Simulation summary

r2SCAN + one-dimensional multiphonon theory with HSE06 coupling gives titanium-site aluminum in anatase TiO₂ (spin-polarized, total moment 1 μB at charge state 0 and 0 μB at charge state -1) (remark: the same atoms are lower as another defect; the host also self-traps holes; from an extrapolated curve; such values missed their lab check badly, and real capture can be far faster) a direct multiphonon capture cross-section at 300 K (hole capture at charge -1) of 5.4e-16 cm².
DD-r2SCAN + one-dimensional multiphonon theory with HSE06 coupling gives silicon-site phosphorus next to an interstitial hydrogen atom in quartz (SiO₂) (No. 154) (spin-polarized, total moment 0 μB at charge state 0 and 1 μB at charge state -1) (remark: one charge is never the lowest (negative U); one vibration describes it poorly; from an extrapolated curve; such values missed their lab check badly, and real capture can be far faster) a direct multiphonon capture cross-section at 300 K (electron capture at charge 0) of 1.2e-20 cm².